| compound | symmetry | functional | result |
|---|---|---|---|
| Sc₄NiRu | P4/mmm | r2SCAN meta-GGA | Sc 3d contribution to N(EF) in states per eV per Sc atom 0.42; Ni 3d contribution to N(EF) in states per eV per Ni atom 0.46; Ru 4d contribution to N(EF) in states per eV per Ru atom 0.097 |
| Ba₂CaPuO₆ | C2/m | r2SCAN+U | volume 16.1 Å3/atom |
| K₁₄Ba₂O₉ | P3̄ | r2SCAN meta-GGA | electric field gradient Vzz at Ba -2.31 ×10²¹ V/m²; (Vxx − Vyy)/Vzz at the Ba site 0.00; Ba quadrupolar coupling constant CQ (absolute value) 13.2 MHz; highest pure quadrupole resonance frequency of barium 6.58 MHz |
| ScTaFe4 | F-43m | r2SCAN meta-GGA | Sc 3d electron count per atom (filled states) 2.0; occupied Sc 3d band center relative to the Fermi level -2.14 eV; Ta 5d electron count per atom (filled states) 4.0; occupied Ta 5d band center relative to the Fermi level -2.47 eV; Fe 3d electron count per atom (filled states) 6.8; occupied Fe 3d band center relative to the Fermi level -2.56 eV |
| AuHf₄S₈ | F4̄3m | r2SCAN meta-GGA | electric field gradient Vzz at Au 0.00 ×10²¹ V/m² |
| Zr₂NiRh | P2₁/m | r2SCAN meta-GGA | calculated bandgap energy 0.00 eV |
| LiTaSiO₅ | P2₁/c | r2SCAN meta-GGA | elastic stiffness C11 278 GPa; elastic stiffness C12 85.6 GPa; elastic stiffness C13 123 GPa; elastic stiffness C22 196 GPa; elastic stiffness C23 71.4 GPa; elastic stiffness C33 215 GPa |
| KReH₂Cl₈ | P1̄ | r2SCAN+rVV10 | separation of the two highest valence bands in the VBM spin channel 0.07 eV |
| Sr₂ScCrO₆ | C2/m | r2SCAN+U | Nv at 300 K 1.3e+20 cm^-3; separation of the two highest valence bands in the VBM spin channel 0.48 eV; splitting between the highest spin-up and highest spin-down valence states 0.28 eV |
| Ba₂PtGa₇ | P4̄m2 | r2SCAN meta-GGA | ε2 at 0.5 eV excluding the intraband (Drude) term 67; ε2 at 0.75 eV excluding the intraband (Drude) term 49; ε2 at 1 eV excluding the intraband (Drude) term 27; ε2 at 1.25 eV excluding the intraband (Drude) term 21; ε2 at 1.5 eV excluding the intraband (Drude) term 22; ε2 at 2 eV excluding the intraband (Drude) term 23 |
| Sr4CaMn2O6S2 | P-4m2 | r2SCAN meta-GGA | g(EF) 0.12 per eV per atom |
| La₅Ge₂Sb₂ | Cmce | r2SCAN+rVV10 | heat of formation -1.17 eV atom⁻¹ |
| RhAl8 | I4/mmm | r2SCAN meta-GGA | Rh 4d contribution to N(EF) in states per eV per Rh atom 0.62; Al 3p contribution to N(EF) in states per eV per Al atom 0.31 |
| Rh₂Pd₃ | R3̄m | r2SCAN meta-GGA | Js 0.10 T; electron spin polarisation at εF 6 % |
| FeAsP | P2/m | r2SCAN meta-GGA | electron eff. mass (8° off the (100) normal) 0.93 m0; electron effective mass me* along the b direction 1.1 m0; me* (8° from [001]) 2.9 m0 |
| CaRh₃ | C2/m | r2SCAN meta-GGA | ε2 at 0.5 eV excluding the intraband (Drude) term 147; ε2 at 0.75 eV excluding the intraband (Drude) term 74; ε2 at 1 eV excluding the intraband (Drude) term 54; ε2 at 1.25 eV excluding the intraband (Drude) term 46; ε2 at 1.5 eV excluding the intraband (Drude) term 37; ε2 at 2 eV excluding the intraband (Drude) term 25 |
| CsNpTe₂ | R3̄m | r2SCAN+rVV10 | abs(m_spin) on Np (SOC) 3.73 Bohr magnetons; total spin magnetic moment with spin-orbit coupling 3.88 μB per formula unit |
| Sr₂NbN₃ | C2/c | r2SCAN meta-GGA | volume 17.5 Å3/atom |
| Tl₃UNp₂S₆ | C2/m | r2SCAN+rVV10 | CBM effective mass 1.60 m0 |
| In₂SbTe | P4/mmm | r2SCAN+rVV10 | Bader partial charge averaged over In sites 0.61 e; Bader partial charge averaged over Sb sites -0.53 e; Bader partial charge averaged over Te sites -0.69 e |
| Hf₃Ni₄Sb₄ | I4̄2m | r2SCAN shifted to the HSE06 gap | index of refraction at 589 nm for light polarized perpendicular to the c-axis 5.00; RI at 589 nm (along c) 5.37 |
| Y2MnB6 | Pbam | r2SCAN meta-GGA | ρ × λ (worst axis) 74.1 ×10⁻¹⁶ Ω m² |
| Co₂Pt | Cm | HSE06 hybrid DFT | calculated bandgap energy 0.00 eV |
| K2MnCl6 | Fm-3m | r2SCAN+U | K 3p electron count per atom (filled states) 6.0; K 3p-band center vs. VBM (occupied states) -11.58 eV; Mn 3d electron count per atom (filled states) 5.0; Mn 3d-band center vs. VBM (occupied states) -3.87 eV; Cl 3p electron count per atom (filled states) 5.5; Cl 3p-band center vs. VBM (occupied states) -1.60 eV |